r²SCAN+rVV10 predicts that the reaction O-BH2* + NH3 → O-BH(NH2)* + H2 (co-reactant's ligand exchange; following O-H* + BH3 → O-BH2* + H2; the grafted B is bonded to one O of the surface) on α-cristobalite SiO2(101) with a single-silanol density of 4.9 nm⁻² (1.63 nm² cell) (remark: not checked against measurements) has an energy change on reactant adsorption (adsorbed minus separated) of -1.34 eV, a reaction energy from separated reactants to separated products of -1.36 eV, a ΔE (separated reactants → adsorbed products, before desorption) of -1.39 eV and an energy of desorption of the volatile reaction product of 0.04 eV.
HSE06-D3(BJ)//r²SCAN+rVV10 with a ωB97M-V cluster correction gives the reaction PCl3(g) → PCl2* + Cl* (dissociative adsorption) at two bonded surface atoms (bare Ge and bare Ge) on otherwise H-covered Ge(110) (1.36 nm² cell) (remark: not checked against measurements) an energy of adsorption before reaction, with negative values for bound states of -0.59 eV and an energy change on going from the separated reactants to the product of -2.44 eV.
RPBE//r²SCAN+rVV10 predicts that the reaction Si-H* + InCp → Si-In* + CpH (ligand exchange on a hydrogen-ended surface) on Si(100)-(2×1):H (one H per dimer atom) (1.18 nm² cell) (remark: not checked against measurements) has an energy change on reactant adsorption (adsorbed minus separated) of 0.24 eV, a reaction energy from separated reactants to separated products of 0.83 eV, a ΔE (separated reactants → adsorbed products, before desorption) of 0.85 eV and an energy of desorption of the volatile reaction product of -0.02 eV.